First-principles data

## Mg3Y4Bi in R-3m, (10-10) surface, 7.7 Å film
WC results
remark: doubtful: it includes the strain energy of another functional's geometry
surface energy: 1.16 J/m2